HSE06 predicts that LiH in R3m (-1.5% (0001) biaxial strain) has a calculated minimum vertical band gap of 4.262 eV, an E(ε) − E(0) of 1.321 meV atom⁻¹ and a mean in-plane stress σ_∥ (positive = tensile) of -1.801 GPa.
LDA predicts that Ba2HFI2 in P-4m2 (uniaxial [110] strain of +0.8%) has a calculated minimum vertical band gap of 3.358 eV.
HSE06 gives ordered Cs0.2Na0.8Cl in Immm a calculated minimum vertical band gap of 6.002 eV.
HSE06 predicts that SnPb3Se4 in P4/mmm has a calculated minimum vertical band gap of 0.215 eV.